First-principles data

the gas-phase dissociative ionization e⁻ + Fe(CO)3(N2) → Fe(CO)2(N2) + CO⁺ + 2 e⁻; ωB97M-V//ωB97X-D3(BJ) (remark: not checked against measurements; the double hybrid and the other functionals disagree; a ground state's spin is unsure); thermodynamic energy threshold E_thr at 0 K: 15.49 eV
gas-phase dissociative electron attachment e⁻ + Hf(MeCp)(NMe2)3 → Hf(NMe2)3⁻ + MeCp; PBE0-D3(BJ)//ωB97X-D3(BJ) (remark: not checked against measurements); thermodynamic energy threshold E_thr at 0 K: 4.06 eV
gas-phase dissociative ionization e⁻ + Zn(EtCp) → Zn + EtCp⁺ + 2 e⁻; PBE0-D3(BJ)//ωB97X-D3(BJ) (remark: not checked against measurements; a ground state's spin is unsure); thermodynamic energy threshold E_thr at 0 K: 8.42 eV
the gas-phase ion-pair formation e⁻ + Ir(hfac)(cod) → Ir(cod)⁺ + hfac⁻ + e⁻, cod: 1,5-cyclooctadiene, hfac: hexafluoroacetylacetonato; ωB97M-V//ωB97X-D3(BJ) (remark: not checked against measurements); thermodynamic energy threshold E_thr at 0 K: 7.30 eV
gas-phase dissociative ionization e⁻ + PhEt → CH2Ph⁺ + CH3 + 2 e⁻, parent molecule: ethylbenzene; B2GP-PLYP-D3(BJ)//ωB97X-D3(BJ) (remark: this method's mean absolute error is over its lab check's limit); thermodynamic energy threshold E_thr at 0 K: 10.35 eV
reaction GeF2(g) + e⁻ → GeF(g) + F⁻(g); r²SCAN-D4//ωB97X-D3(BJ) (remark: not checked against measurements); thermodynamic energy threshold E_thr at 0 K: 2.36 eV
gas-phase ion-pair formation e⁻ + TiF4(NHMe2) → TiF4⁻ + HNMe2⁺ + e⁻; B2GP-PLYP-D3(BJ)//ωB97X-D3(BJ) (remark: not checked against measurements); thermodynamic energy threshold E_thr at 0 K: 7.55 eV
gas-phase dissociative ionization e⁻ + ScEtCl2 → ScEtCl⁺ (rearranged) + Cl + 2 e⁻; CCSD(T)//ωB97X-D3(BJ) (remark: not checked against measurements); thermodynamic energy threshold E_thr at 0 K: 11.63 eV
the gas-phase ion-pair formation e⁻ + nBuNH2 → CH3CH2CH2CH2NH⁺ (rearranged) + H⁻ + e⁻, parent molecule: butylamine; CCSD(T)//ωB97X-D3(BJ) (remark: not checked against measurements); thermodynamic energy threshold E_thr at 0 K: 8.68 eV
gas-phase electron-impact dissociative ionization W(CO)4(N2) + e⁻ → CO⁺ + W(CO)3(N2) + 2e⁻; PBE0-D3(BJ)//ωB97X-D3(BJ) (remark: not checked against measurements); thermodynamic energy threshold E_thr at 0 K: 15.98 eV
neutral Cl loss channel in DEA to gaseous SnCl4(PH3) leaving SnCl3(PH3)⁻ as a loosely bound complex; ωB97M-V//ωB97X-D3(BJ) (remark: not checked against measurements); thermodynamic energy threshold E_thr at 0 K: -0.65 eV
gas-phase dissociative ionization e⁻ + SnCl(OEt) → Sn(OEt) + Cl⁺ + 2 e⁻; B2GP-PLYP-D3(BJ)//ωB97X-D3(BJ) (remark: not checked against measurements); thermodynamic energy threshold E_thr at 0 K: 17.05 eV